With r2SCAN, we obtain for Sr$_{2}$Pt$_{7}$In$_{12}$ (P$\bar{6}$, No. 174) a Pt–In nearest-neighbor distance of 2.70 angstrom, a Sr–Pt nearest-neighbor distance of 3.43 angstrom and a Sr–In nearest-neighbor distance of 3.45 angstrom.
With r2SCAN, we obtain for Ir3Te4Se2 (C2/m) an Ir–Se nearest-neighbor distance of 2.54 angstrom and an Ir–Te nearest-neighbor distance of 2.59 angstrom.
Calculations on Ca2Ag5Au4 (Fmmm) with r2SCAN yield a shortest Ag–Ag bond length of 2.70 angstrom, an Ag–Au nearest-neighbor distance of 2.77 angstrom and a Ca–Au nearest-neighbor distance of 3.15 angstrom.
With r2SCAN, we obtain for AgGa2Al (R3m) a Ga–Al nearest-neighbor distance of 2.74 angstrom and an Ag–Ga nearest-neighbor distance of 2.79 angstrom.
Calculations on BaTeSe$_{2}$ (C222, No. 21) with r2SCAN+rVV10 yield a shortest Se–Se bond length of 2.59 angstrom, a shortest Te–Te bond length of 2.76 angstrom and a Ba–Se nearest-neighbor distance of 3.35 angstrom.
With r2SCAN+rVV10, we obtain for C$_{8}$H$_{14}$B$_{2}$F$_{8}$N$_{2}$ (P2$_{1}$/c, No. 14) a C–H nearest-neighbor distance of 1.08 angstrom, a C–N nearest-neighbor distance of 1.34 angstrom and a B–F nearest-neighbor distance of 1.40 angstrom.
With r2SCAN, we obtain for Ba$_{2}$AmRuO$_{6}$ (Fm$\bar{3}$m, No. 225) a Ru–O nearest-neighbor distance of 1.98 angstrom, an Am–O nearest-neighbor distance of 2.23 angstrom and a Ba–O nearest-neighbor distance of 2.98 angstrom.
Calculations on BaPt$_{2}$Zn (R$\bar{3}$m, No. 166) with r2SCAN yield a Pt–Zn nearest-neighbor distance of 2.62 angstrom and a Ba–Pt nearest-neighbor distance of 3.14 angstrom.
Calculations on Nb$_{3}$O$_{7}$F (Cmmm, No. 65) with r2SCAN yield a Nb–O nearest-neighbor distance of 1.92 angstrom and a Nb–F nearest-neighbor distance of 2.13 angstrom.
With r2SCAN, we obtain for Sc$_{3}$Ni$_{2}$Al$_{4}$ (P$\bar{6}$, No. 174) a Ni–Al nearest-neighbor distance of 2.45 angstrom, a Sc–Ni nearest-neighbor distance of 2.63 angstrom and a shortest Al–Al bond length of 2.71 angstrom.
With r2SCAN, we obtain for RhSb$_{2}$O$_{6}$ (P4$_{2}$/mnm, No. 136) a Sb–O nearest-neighbor distance of 2.04 angstrom and a Rh–O nearest-neighbor distance of 2.06 angstrom.
Calculations on C18H20MnN4O6S2 (P-1) with r2SCAN+rVV10 yield a Mn–O nearest-neighbor distance of 2.10 angstrom.